According to rev-vdW-DF2//r2SCAN+rVV10, atomic N adsorbed on α-cristobalite SiO2(101) with 4.9 Si-CH3 per nm² (0.61/nm² coverage) (remark: not checked against measurements; at best metastable, as a reacted form is lower in r2SCAN+rVV10) has an adsorption energy (negative if bound) of -0.10 eV and an adsorption energy referenced to half a gas-phase N2 molecule of 5.06 eV.
At the rev-vdW-DF2 level, the reaction MoO2F2(g) + 3/2 Si2H6(g) → Mo(s) + SiF2(g) + 2 SiO(g) + 9/2 H2(g) (remark: this method missed its lab check, putting depositions too far uphill) shows an electronic energy change of the reaction, ΔE of 1.78 eV, a reaction free energy at 200 °C with each gas at 1 bar of -1.41 eV, a reaction free energy at 300 °C with each gas at 1 bar of -2.01 eV and a reaction free energy at 400 °C with each gas at 1 bar of -2.62 eV.
At the HSE06-D3(BJ)//r2SCAN+rVV10 level, the reaction RuO4 → RuO4(H)* (in which the surface's Si-H bond parts, with what it took from the surface in brackets) on β-Si3N4(0001) surface terminated with 6.0 Si-H and 6.0 NH groups per nm² (simulation cell cross-section 1.50 nm²) (remark: not checked against measurements) shows an adsorbed-product state energy with respect to the isolated reactants of -4.08 eV.
At the PBE0-D3(BJ)//ωB97X-D3(BJ) level, the gas-phase reaction e + ScI → I⁺ + Sc + 2e (remark: not checked against measurements; includes a large, rough spin-orbit shift; a ground state's spin is unsure) shows a thermochemical onset at 0 K of 13.67 eV.
According to ωB97M-V//ωB97X-D3(BJ), gaseous HfCp2Me (name: bis(cyclopentadienyl)(methyl)hafnium) (remark: more diffuse functions might bind the anion more) has a Hf 5d contribution to the orbital occupied by the extra electron at the optimized anion geometry of 57 %, a C 2p contribution to the orbital occupied by the extra electron at the optimized anion geometry of 27 %, a Hf 6s contribution to the orbital occupied by the extra electron at the optimized anion geometry of 12 % and an RMS radius of the excess-electron orbital in the relaxed anion of 2.2 Å.
According to PBEsol (partly with r2SCAN force constants) + T-matrix and Boltzmann transport, the aluminum interstitial in In1 P1 (charge state +3, free-carrier scattering neglected, defect concentration 1 × 10²⁰ cm⁻³) (remark: the same calculation in r2SCAN missed its lab check on dopants that give free carriers; the defect's scattering is probably a little low) has an average rate of phonon scattering by defects at 0.5 THz of 0.020 ns⁻¹, an average rate of phonon scattering by defects at 1 THz of 1.4 ns⁻¹, an average rate of phonon scattering by defects at 1.5 THz of 60 ns⁻¹, an average rate of phonon scattering by defects at 2 THz of 81 ns⁻¹ and an average rate of phonon scattering by defects at 3 THz of 110 ns⁻¹.
At the r2SCAN+rVV10 level, Y substituting for Hf paired with an O vacancy at the 180° domain wall on (010) in polar orthorhombic (Pca2₁) Hf0.5Zr0.5O2 (tetragonal pattern: kept, polar layers: in register, cation order: alternating planes along c, defect charge: +1, positions in nonpolar parent cell: (0, 0, 0) and (-0.25, -0.25, -0.25), O site coordination: 3, wall area per defect: 53 Å²) (remark: not checked against measurements; uncorrected for its images' field, which can attract the wall; the defect changes its form as the wall passes) shows an abs(ΔE) between the two domains of 0.082 eV.
At the r2SCAN ΔSCF on r2SCAN+rVV10 geometries level, an O atom (in ClMoO2; bonded to Mo; accepting an H bond from O; one of 2 alike) of the adsorbed product of the step O-H* + MoO2Cl2 → O-MoO2Cl* + HCl on hydroxylated (111)-oriented MgO slab with 13.1 bridged OH groups per nm² (adsorption density 1.09 nm⁻²) (remark: not checked against measurements; the product may have lower forms) shows an initial-state component of the O 1s binding energy shift with respect to O bound to Mo in gaseous MoO2Cl2 of -3.95 eV.
At the optB88-vdW//rev-vdW-DF2 level, CH3 adsorbed on the mixed aluminum/scandium-terminated (111) face of Al3Sc already covered with 9.5 carbon atoms per square nanometer (cell cross-section 1.16 nm^2) (remark: the same calculation in rev-vdW-DF2 missed its lab check on clean surfaces; the surface itself rearranges; the layer rearranges into a lower form than its reference; an adsorbed state may be short-lived; may include a further rebuilding of the surface) shows an adsorption energy E_ads (negative = bound) of -2.20 eV and an adsorption energy penalty vs. the clean surface (positive = weaker binding) of -0.05 eV.
According to LAK on r2SCAN geometries, an O atom (bonded to 2 In and 1 Ga; 3.95 Å from the defect) at an O vacancy (charge 0; the missing O was bonded to 1 In, 1 Ga and 1 Zn; nearest metals Zn at 1.7 Å, In at 2.0 Å, Ga at 2.6 Å, Zn at 3.2 Å and Ga at 3.6 Å) in amorphous In-Ga-Zn oxide (In:Ga:Zn = 1:3:2) (remark: such values missed their lab check; a learned potential made the glass) has a ¹⁷O quadrupole coupling constant (C_Q) of 3.53 MHz.
At the ωB97X-D3(BJ) level, gaseous SnMe3Br⁺ (doublet, cation of: bromotrimethyltin) shows a zero-point vibrational energy of 2.922 eV.
At the r2SCAN+rVV10//rev-vdW-DF2 level, solid W(iPr-guan)(C3H7N)Cl3 (C3H7N has SMILES CC(C)[N-2]) (type: molecular crystal, space group: P-1, Z (primitive): 2, model: ordered (actual crystal disordered)) (remark: the same calculation in rev-vdW-DF2 missed its lab check on differences between like compounds) shows an energy of sublimation in the static-lattice approximation of 144.6 kJ mol⁻¹ and a molar enthalpy of sublimation at T = 298 K, taken as the electronic sublimation energy minus 2RT of 139.7 kJ mol⁻¹.
At the DFT-r2SCAN level, interstitial H at the (103)[010] symmetric tilt grain boundary in C11b MoSi2 (most stable site, one solute atom per 0.99 nm²) shows a minimum H-Si distance from the solute of 1.79 Å, a minimum H-Mo distance from the solute of 1.83 Å, a Bader charge on the H solute atom of -0.62 e and an atomic volume of the H solute (Voronoi) of 7.6 Å³.
According to DFT-r2SCAN, Rh-terminated CsCl-type RhAl(111) with a flat, clean surface (primitive surface cell) has a Δd_12 of -25.8 %.
At the PBE0-D3(BJ)//ωB97X-D3(BJ) level, Ir⁺ production in the gas phase through e⁻ + IrH → Ir⁺ + H + 2e⁻ (remark: not checked against measurements; includes a large, rough spin-orbit shift; a ground state's spin is unsure) shows a thermochemical onset at 0 K of 11.82 eV.
According to transition-state theory on r2SCAN+rVV10, (benzene)(1,3-cyclohexadiene)ruthenium adsorbed on a full inhibitor layer of aniline (bound by aniline → C6H6N* + ½ H2; 1.9 per nm²), less one molecule per cell, on clean Ru(0001) (simulation cell cross-section 1.57 nm²) (remark: not checked against measurements; with estimated vibrations) has an Arrhenius activation energy of molecular desorption at 250 °C of 3.05 eV, a log10(A_des / s⁻¹) for molecular desorption at 250 °C of 18.1, a log10 of the molecular desorption rate constant in s⁻¹ at 150 °C of -18.2, a log10 of the molecular desorption rate constant in s⁻¹ at 250 °C of -11.2 and a log10 of the molecular desorption rate constant in s⁻¹ at 350 °C of -6.6.
At the DFT-PBEsol level, SrCu2Si2 in I4/mmm (remark: not checked against measurements) shows a product of bulk resistivity and electron mean free path for current along a, with constant mean free path of 13.8 ×10⁻¹⁶ Ω m², a ρλ along the c axis at constant λ of 10.0 ×10⁻¹⁶ Ω m² and a direction-averaged ρ₀λ product (constant mean free path approximation) of 12.3 ×10⁻¹⁶ Ω m².
According to ωB97X-D3(BJ), gaseous V(SiH3)3 (name: tris(silyl)vanadium) has a q_Hirshfeld(V) of 0.16 e, a least positive Hirshfeld charge on one silyl ligand of -0.21 e, a most positive Hirshfeld charge on one silyl ligand of 0.03 e, a Hirshfeld spin on V of 1.85, a lowest Hirshfeld spin population on one silyl ligand of 0.04 and a highest Hirshfeld spin population on one silyl ligand of 0.05.
At the HSE06-D3//r2SCAN+rVV10 level, PhSH adsorbed on 4H-SiC(0001), with one OH on each top Si atom (associative (non-dissociative) adsorption at 1.02 nm⁻²) (remark: not checked against measurements; an idealized termination) shows an adsorption energy (negative if bound) of -0.63 eV.
At the RPBE on r2SCAN geometries level, Cr on Al's site at the top of the slip by 1/6[11-2] on (111) in Al in Fm-3m, no. 225 (remark: not checked against measurements) shows a segregation energy at the site closest to the fault plane (negative = bound) of 0.134 eV and a segregation energy at the lowest-energy site near the fault (negative = bound) of -0.002 eV.
At the transition-state theory on ωB97M-V//PBE0-D3(BJ) level, the gas-phase reaction GaH2(OH) → GaH + H2O (remark: not checked against measurements) shows a log10 of the high-pressure-limit unimolecular rate constant k∞ in s⁻¹ at 200 °C of -13.2, a log10 of the high-pressure-limit unimolecular rate constant k∞ in s⁻¹ at 300 °C of -8.5 and a log10 of the high-pressure-limit unimolecular rate constant k∞ in s⁻¹ at 400 °C of -5.1.
According to r2SCAN+rVV10, RuAl (110) surface, bare before adsorption, with 23.9 × 10¹⁴ F atoms/cm² adsorbed (1.00 nm^2 surface supercell) (remark: a rebuilt layer, which a real surface needn't reach; r2SCAN+rVV10's magnetism here may be an artefact) has a mean net atomic charge (Bader) of added F with 2 Al neighbors of -0.89 e and a ⟨d(F–Al)⟩ for added F bonded to 2 Al of 1.800 Å.
At the CCSD(T)//ωB97X-D3(BJ) level, the gas-phase dissociative ionization e⁻ + In(allyl)Me → In(allyl) + CH3⁺ + 2 e⁻ (remark: not checked against measurements; a structure keeps a stray imaginary mode) shows a thermochemical onset at 0 K of 10.60 eV.
According to r2SCAN with half a core hole, an O atom (neighbours In at 2.11 Å (which has 5 O), In at 2.23 Å (6 O), In at 2.25 Å (5 O), In at 2.42 Å (5 O); 2.62 Å from the defect) at an O vacancy (charge 0; the missing O was bonded to 3 In; nearest metals In at 1.8 Å, In at 1.8 Å, In at 3.0 Å, In at 3.2 Å and In at 3.5 Å) in amorphous In-Ga-Zn oxide (In:Ga:Zn = 10:1:1) (1 eV broadening, energy scale calibrated to ZnO's measured peak) (remark: such values missed their lab check; a learned potential made the glass) has an onset energy of the oxygen K-edge NEXAFS spectrum at the 0.25 Mb level of 530.78 eV, an O K-edge XAS centroid (528–548 eV) of 537.89 eV, an E_peak (O K-edge XAS, peak 1 of 4) of 533.1 eV, an E_peak (O K-edge XAS, 2nd of 4 peaks) of 535.4 eV, a hν at O K-edge XAS peak 3 of 4 of 537.6 eV and an oxygen K-edge absorption peak energy (4th of 4 peaks) of 544.2 eV.
At the ωB97M-V without VV10//ωB97X-D3(BJ) level, gaseous GeF4(OMe2) (name: (dimethyl ether)tetrafluorogermanium) shows a total dipole moment of 5.63 D.
According to a mean-field microkinetic model on rev-vdW-DF2 (worse than guessing on published processes), thermal ALD of Ir on Ir(111) using sequential pulses of Ir(acac)3, O2 and CH3OH (doses: 10 Pa for 2 s then 100 Pa for 10 s then 100 Pa for 10 s, with 5 s purges, acac: acetylacetonate) (remark: this model missed its lab check; the model has no sink for the precursor's carbon, so any that stays limits growth; no growth of Ir, with solid C favoured; that may be false, as this functional puts deposition too far uphill; not yet steady) has a net growth per cycle (GPC) of Ir at 100 °C of 0.010 atoms/nm².
At the transition-state theory on rev-vdW-DF2//r2SCAN+rVV10 level, the reaction SiH3CH3(g) → SiH3* + CH3* (dissociative adsorption) at two neighbouring top atoms (bare Si and bare Si) on otherwise hydrogen-covered silicon (111) surface (periodic surface cell, 1.15 nm²) (remark: r2SCAN+rVV10 missed its lab check on barriers) shows a log₁₀ of the rate of crossing the barrier from the gas, per free site, in s⁻¹, at p = 1 Torr and T = 400 °C of -2.3, a log₁₀ of the rate of crossing the barrier from the gas, per free site, in s⁻¹, at p = 1 Torr and T = 600 °C of -1.3, a log₁₀ of the rate of crossing the barrier from the gas, per free site, in s⁻¹, at p = 1 Torr and T = 800 °C of -0.6, a log₁₀ of the rate of crossing the barrier from the gas, per free site, in s⁻¹, at p = 1 Torr and T = 1000 °C of -0.1, a lg(k/s⁻¹), adsorbed state → TS, at 400 °C of 4.2 and a lg(k/s⁻¹), adsorbed state → TS, at 600 °C of 5.9.
According to r2SCAN+rVV10, a short-circuited ZrB2(0001)/AlN(0001)/ZrB2(0001) capacitor with a wurtzite film and Zr-terminated electrodes (8 cation monolayers, AlB2-structured ZrB2 epitaxially strained to the film, atomically sharp interfaces, single domain, layers counted from the interface P points away from) (remark: not checked against measurements) has an out-of-plane polar off-centering of cations relative to anions in cation plane 7 of 0.62 Å and an out-of-plane polar off-centering of cations relative to anions in cation plane 8 of 0.64 Å.
At the r2SCAN (VASP) level, As on Au's site at the coherent twin boundary on (111) in Au in Fm-3m, no. 225 (referenced to the corresponding site in the bulk crystal) (remark: not checked against measurements) shows a relative energy of the site with local hexagonal stacking at a distance of 0.0 Å from the middle of the fault of -0.033 eV, an E_seg (cubic stacking, 2.4 Å from the fault midplane) of -0.029 eV and an E_seg (cubic stacking, 4.8 Å from the fault midplane) of -0.003 eV.
At the HSE06-D3(BJ)//r2SCAN+rVV10 level, a neutral C atom on N's site in clean InN(0001) with a 2×2 In-adatom reconstruction (periodic surface cell, 1.30 nm²) (remark: r2SCAN+rVV10 missed its lab check; its electronic state is in doubt; the polar slab has an unscreened field) shows a ΔE(6→4), negative when favorable of -0.20 eV.
At the PBE0-D3(BJ)//ωB97X-D3(BJ) level, the gas-phase dissociative electron attachment e⁻ + GaHMeCl → GaHMe + Cl⁻ (remark: not checked against measurements) shows a thermochemical onset at 0 K of 1.07 eV.
According to RPBE ΔSCF on r2SCAN+rVV10 geometries, a surface Co atom (bonded to 7 Si, and to Cl of the adsorbate; 0.5 Å below the adsorbate-free surface's top heavy atom) beside reacted SiMeCl3 (split into CH3Cl2Si (on Co and Si) and Cl (on Co and Si)) on clean CoSi2(111) surface with Si–Co–Si trilayer termination (adsorption density 0.91 nm⁻²) (remark: its lab check passed, but had no case like this; other products may be lower) has a ΔBE(Co 2p3/2) vs. the substrate peak of -0.26 eV.